{"compound": "WTaNb2C2", "space_group": "P3m1", "method": "PBEsol", "bulk modulus K [GPa]": 265}
{"compound": "BaZnNiGa", "space_group": "R3m", "method": "PBEsol", "bulk modulus K [GPa]": 55}
{"compound": "GaRuSc", "space_group": "Cmcm", "method": "PBEsol", "bulk modulus K [GPa]": 98}
{"compound": "O₄SbY", "space_group": "P2₁/c", "method": "MACE-MPA-0 (machine-learned potential)", "bulk modulus K [GPa]": 149}
{"compound": "GeNbV₄", "space_group": "Cmmm", "method": "HSE06", "bulk modulus K [GPa]": 200}
{"compound": "Na2SnGeCl6", "space_group": "R3", "method": "r²SCAN", "bulk modulus K [GPa]": 8}
{"compound": "KGaGeS4", "space_group": "I-4", "method": "PBEsol", "bulk modulus K [GPa]": 23}
{"compound": "Y2O2Te", "space_group": "I4/mmm", "method": "r²SCAN", "bulk modulus K [GPa]": 86}
{"compound": "Au4TeSe", "space_group": "P4mm", "method": "vdW-DF3-opt1", "bulk modulus K [GPa]": 33}
{"compound": "Co₄NbNi", "space_group": "F4̄3m", "method": "MACE-MPA-0 (machine-learned potential)", "bulk modulus K [GPa]": 242}
{"compound": "Al₂O₅Zr", "space_group": "Cmcm", "method": "PBEsol", "bulk modulus K [GPa]": 168}
{"compound": "Sc2HfNbO", "space_group": "P4/mmm", "method": "CHGNet 0.3.0 (machine-learned potential)", "bulk modulus K [GPa]": 103}
{"compound": "CrTi₇", "space_group": "Cmmm", "method": "PBEsol", "bulk modulus K [GPa]": 122}
{"compound": "AsGe₂Ni₄SbY₂", "space_group": "Amm2", "method": "r²SCAN", "bulk modulus K [GPa]": 121}
{"compound": "Be₃CdTe₆Zn₂", "space_group": "P3m1", "method": "PET-OMat-S (machine-learned potential)", "bulk modulus K [GPa]": 46}
{"compound": "HfAu2Mg", "space_group": "P4/mmm", "method": "HSE06", "bulk modulus K [GPa]": 98}
{"compound": "AuPd₂", "space_group": "Immm", "method": "PBEsol", "bulk modulus K [GPa]": 194}
{"compound": "CaZnGa2Al", "space_group": "I-4m2", "method": "HISS", "bulk modulus K [GPa]": 66}
{"compound": "Sr2CdH6", "space_group": "Fm-3m", "method": "PET-OMAD-S (machine-learned potential)", "bulk modulus K [GPa]": 40}
{"compound": "O₅Sc₂Sr₂", "space_group": "C2/m", "method": "SevenNet-0 (machine-learned potential)", "bulk modulus K [GPa]": 77}
{"compound": "CaNiRuSi2", "space_group": "I-4m2", "method": "MACE-MPA-0 (machine-learned potential)", "bulk modulus K [GPa]": 108}
{"compound": "AsKNa₂", "space_group": "Fm3̄m", "method": "PET-OMat-S (machine-learned potential)", "bulk modulus K [GPa]": 20}
{"compound": "CdMg₂Se₂Te", "space_group": "Cmc2₁", "method": "PET-OMAD-S+D3(BJ) (machine-learned potential)", "bulk modulus K [GPa]": 46}
{"compound": "Al₄AsP₃", "space_group": "P3m1", "method": "PET-OMAD-S (machine-learned potential)", "bulk modulus K [GPa]": 80}